* rhombohedral GaIn4AsSb4 in No. 166, under 1 GPa: LAK D(E) averaged from about 0.2 eV below to about 0.2 eV above EF 0.566 states/eV per atom